1T-MnSe2 (P-3m1) by r²SCAN → total magnetic moment per atom 1.01 Bohr magnetons per atom; vs experimental value: MnSe2 (P-3m1): saturation moment per atom 1.3 μB (monolayer, film, approximate, MBE-grown on GaSe-seeded GaAs)